DFT results

Y5HfN5 in C2/m by r2SCAN → magnetic moment 0.00 μB/atom
MnInO3 in P63cm by r²SCAN+U (remark: the magnetic order is undecided) → magnetic moment 0.27 μB/atom
Bi3GaO6 in Cmc21 by HSE06 → magnetic moment 0.00 μB/atom
YCr2AsO8 in Cm by r²SCAN+U → magnetic moment 0.00 μB/atom